{"formula": "a free-standing (001) film of 6 cation layers cut from polar orthorhombic (Pca21) ZrO2", "case": "polar axis c, 1×2 cell, with 2 × (OH⁻ added on the positive face and H⁺ added on the negative face), doped with 1 Zn for Zr and 1 O vacancy per 53 Å² cell, dopants in the outermost cation layer at the polarization's negative face", "xc": "PBEsol on r²SCAN+rVV10 geometries", "remark": "not checked against measurements", "E_sol (wurtzite ZnO consumed, monoclinic ZrO₂ released) [eV per Zn]": -0.128}